Simulation summary

a (110)-oriented AlNiRuTi surface (space group P4mm, #99) (10.7 Å thick) was studied in DFT (r2SCAN) (remark: doubtful: it includes the strain energy of another functional's geometry), where its surface energy equals 2.03 J/m².
a (11-20)-oriented Al3Cu surface (space group R-3m, #166) (8.5 Å thick) was studied in SevenNet-0 (machine-learned potential), where its surface energy equals 0.79 J/m².